At the GGA-PBEsol level, non-centrosymmetric orthorhombic Pca21 ZrO2 with S on 1.56% of the anion positions (unstressed Zr32O63S supercell, single-domain, long axis labelled 1, positive 3 along the polarization relative to the fluorite parent phase) (remark: not checked against measurements) shows a piezoelectric constant d33 of -2.9 pm/V, a piezoelectric constant d31 of -2.1 pm/V, a piezoelectric constant d32 of -3.2 pm/V, a piezoelectric constant d15 of -3.1 pm/V, a piezoelectric constant d24 of 10.0 pm/V and a piezoelectric constant d33,f of a clamped film (along c) of -4.64 pm/V.

According to HSE06 hybrid DFT, polar orthorhombic HfO2 (space group Pca2_1) with 3.12% of the cations replaced by Y and 1.56% of the anions replaced by H (cell and ions relaxed to zero stress, single Hf31YO63H SQS cell, single-domain state, 1 along the long axis, 3 along P measured from the fluorite phase) (remark: not checked against measurements) has a piezoelectric constant d33 of -1.6 pm/V, a piezoelectric constant d31 of -3.7 pm/V, a piezoelectric constant d32 of -1.5 pm/V, a piezoelectric constant d15 of -3.2 pm/V, a piezoelectric constant d24 of 5.3 pm/V and a piezoelectric constant d33,f of a clamped film (along c) of -3.05 pm/V.

At the GGA-PBEsol level, polar orthorhombic HfO2 whose cation sites are 3.12% Al and 3.12% Y, with 1.56% of the O sites vacant to compensate (cell and ions relaxed to zero stress, single Hf30AlYO63 SQS cell, single-domain state, 1 along the long axis, 3 along P measured from the fluorite phase) (remark: not checked against measurements) shows a piezoelectric constant d33 of -2.1 pm/V, a piezoelectric constant d31 of -3.5 pm/V, a piezoelectric constant d32 of -1.7 pm/V, a piezoelectric constant d15 of -2.8 pm/V, a piezoelectric constant d24 of 8.6 pm/V and a piezoelectric constant d33,f of a clamped film (along c) of -3.61 pm/V.

At the HSE06 hybrid DFT level, polar orthorhombic Hf0.5Zr0.5O2 (space group Pca2_1) with 6.25% of the cations replaced by Al and 3.12% of the anions replaced by H (cell and ions relaxed to zero stress, single Hf15Zr15Al2O62H2 SQS cell, single-domain state, 1 along the long axis, 3 along P measured from the fluorite phase) (remark: not checked against measurements) shows a piezoelectric constant d33 of -1.9 pm/V, a piezoelectric constant d31 of -4.6 pm/V, a piezoelectric constant d32 of -1.5 pm/V, a piezoelectric constant d15 of -5.0 pm/V, a piezoelectric constant d24 of 8.0 pm/V and a piezoelectric constant d33,f of a clamped film (along c) of -3.52 pm/V.

According to DFT-LDA, polar orthorhombic (Pca21) Hf0.5Zr0.5O2 with La on 6.25% of the cation sites, Y on 6.25% of the cation sites and compensating vacancies on 3.12% of the O sites (stress-free, one quasi-random Hf14Zr14La2Y2O62 cell, single domain, axis 1 the long one and 3 along the polarization as counted from fluorite) (remark: not checked against measurements) has a piezoelectric constant d33 of -2.8 pm/V, a piezoelectric constant d31 of 1.9 pm/V, a piezoelectric constant d32 of -2.3 pm/V, a piezoelectric constant d15 of 3.6 pm/V, a piezoelectric constant d24 of 12.1 pm/V and a piezoelectric constant d33,f of a clamped film (along c) of -2.91 pm/V.

At the r2SCAN+rVV10 level, HfO2:(Y,P) in the polar Pca2₁ phase, on 3.12% and 3.12% of cation sites respectively (cell and ions relaxed to zero stress, single Hf30YPO64 SQS cell, single-domain state, 1 along the long axis, 3 along P measured from the fluorite phase) (remark: not checked against measurements) shows a piezoelectric constant d33 of -1.5 pm/V, a piezoelectric constant d31 of -3.4 pm/V, a piezoelectric constant d32 of -2.0 pm/V, a piezoelectric constant d15 of -2.3 pm/V, a piezoelectric constant d24 of 7.1 pm/V and a piezoelectric constant d33,f of a clamped film (along c) of -3.28 pm/V.

According to HSE06 hybrid DFT, polar Pca2₁ Hf0.5Zr0.5O2 containing Ag on 6.25% of cation sites together with compensating O-site vacancies on 4.69% of O sites (cell and ions relaxed to zero stress, single Hf15Zr15Ag2O61 SQS cell, single-domain state, 1 along the long axis, 3 along P measured from the fluorite phase) (remark: not checked against measurements; functionals disagree widely) has a piezoelectric constant d33 of -0.2 pm/V and a piezoelectric constant d33,f of a clamped film (along c) of -0.62 pm/V.

According to r2SCAN meta-GGA, layer-doped Pca21 ZrO2 (Al cation fraction 6.25%, adjacent cation planes parallel to the ab plane filled in succession, charge compensated by vacancies on 1.56% of the O sublattice) (unstressed Zr30Al2O63 supercell, single-domain, long axis labelled 1, positive 3 along the polarization relative to the fluorite parent phase) (remark: not checked against measurements) has a piezoelectric constant d33 of -2.7 pm/V, a piezoelectric constant d31 of -7.7 pm/V, a piezoelectric constant d32 of -1.7 pm/V, a piezoelectric constant d15 of -8.4 pm/V, a piezoelectric constant d24 of 7.6 pm/V and a piezoelectric constant d33,f of a clamped film (along c) of -4.72 pm/V.

According to HSE06 hybrid DFT, wurtzite GaN with Be on 4.17% of the cation sites and Zr on 4.17% of the cation sites (stress-free, one quasi-random Ga44Be2Zr2N48 cell, single domain) (remark: the same calculation in r2SCAN+rVV10 missed its lab check) has a piezoelectric constant d33 of 3.1 pm/V, a piezoelectric constant d31 of -1.5 pm/V, a piezoelectric constant d15 of -2.8 pm/V and a piezoelectric constant d33,f of a clamped film (along c) of 2.26 pm/V.

At the DFT-LDA level, polar Pca2₁ Hf0.25Zr0.75O2 containing Al on 12.5% of cation sites together with compensating O-site vacancies on 3.12% of O sites (cell and ions relaxed to zero stress, single Zr21Hf7Al4O62 SQS cell, single-domain state, 1 along the long axis, 3 along P measured from the fluorite phase) (remark: not checked against measurements; a more distorted form of the stress-free polar phase is lower; functionals disagree widely) shows a piezoelectric constant d33 of -5.5 pm/V and a piezoelectric constant d33,f of a clamped film (along c) of -5.84 pm/V.

At the r2SCAN+rVV10 level, HfO2:(Al,P) in the polar Pca2₁ phase, on 3.12% and 3.12% of cation sites respectively (cell and ions relaxed to zero stress, single Hf30AlPO64 SQS cell, single-domain state, 1 along the long axis, 3 along P measured from the fluorite phase) (remark: not checked against measurements; a more distorted form of the stress-free polar phase is lower) shows a piezoelectric constant d33 of -1.6 pm/V, a piezoelectric constant d31 of -5.1 pm/V, a piezoelectric constant d32 of -2.2 pm/V, a piezoelectric constant d15 of -4.0 pm/V, a piezoelectric constant d24 of 8.5 pm/V and a piezoelectric constant d33,f of a clamped film (along c) of -3.78 pm/V.

According to r2SCAN+rVV10, polar Pca2₁ Hf0.5Zr0.5O2 containing Pr on 12.5% of cation sites together with compensating O-site vacancies on 3.12% of O sites (cell and ions relaxed to zero stress, single Hf14Zr14Pr4O62 SQS cell, single-domain state, 1 along the long axis, 3 along P measured from the fluorite phase) (remark: not checked against measurements) has a piezoelectric constant d33 of -2.1 pm/V, a piezoelectric constant d31 of 0.8 pm/V, a piezoelectric constant d32 of -2.9 pm/V, a piezoelectric constant d15 of 2.8 pm/V, a piezoelectric constant d24 of 9.5 pm/V and a piezoelectric constant d33,f of a clamped film (along c) of -2.90 pm/V.

According to r2SCAN+rVV10, Mg-doped polar orthorhombic (Pca2_1) HfO2 with Mg on 3.12% of cation sites, compensating vacancies on 1.56% and uncompensated vacancies on 1.56% of the O sites (cell and ions relaxed to zero stress, single Hf31MgO62 SQS cell, single-domain state, 1 along the long axis, 3 along P measured from the fluorite phase) (remark: not checked against measurements) has a piezoelectric constant d33 of -2.2 pm/V, a piezoelectric constant d31 of -2.0 pm/V, a piezoelectric constant d32 of -1.8 pm/V, a piezoelectric constant d15 of -2.3 pm/V, a piezoelectric constant d24 of 7.2 pm/V and a piezoelectric constant d33,f of a clamped film (along c) of -3.41 pm/V.

At the DFT-LDA level, polar Pca2₁ Hf0.25Zr0.75O2 containing Mg on 6.25% of cation sites together with compensating O-site vacancies on 3.12% of O sites (cell and ions relaxed to zero stress, single Zr23Hf7Mg2O62 SQS cell, single-domain state, 1 along the long axis, 3 along P measured from the fluorite phase) (remark: not checked against measurements) shows a piezoelectric constant d33 of -1.7 pm/V, a piezoelectric constant d31 of 2.3 pm/V, a piezoelectric constant d32 of -3.0 pm/V, a piezoelectric constant d15 of 1.9 pm/V, a piezoelectric constant d24 of 12.1 pm/V and a piezoelectric constant d33,f of a clamped film (along c) of -2.07 pm/V.